| Crystal | System | Functional | Remark | Molecular adsorption energy (negative if bound) [eV] |
|---|---|---|---|---|
| bare Ru(0001) | tricarbonyl(trimethylenemethane)ruthenium adsorbed on a full inhibitor layer of pentanenitrile (bound by BuCN → C5H8N* + ½ H2; 2.5 per nm²), 1.57 nm² cell | rev-vdW-DF2//r2SCAN+rVV10 | not checked against measurements | -0.61 |